DFT results

Mo3N5Ta2 in P-6m2 was studied in HSE, where its volume equals 10.2 Å³/atom.

Within LDA, P4Te3 in R-3m is found to have a volume of 21.7 Å³/atom.